gas-phase reaction TeBr → Te + Br; PBE0-D3(BJ) (remark: spin-orbit coupling is treated only roughly); Te-Br bond distance to the departing ligand in the reactant complex: 2.456 Å; total Wiberg-Mayer bond index to the leaving ligand: 1.11; relaxed force constant of the breaking bond: 221 N/m; net Bader charge on the leaving group in the reactant: -0.32 e; unrelaxed electronic dissociation energy: 247 kJ mol⁻¹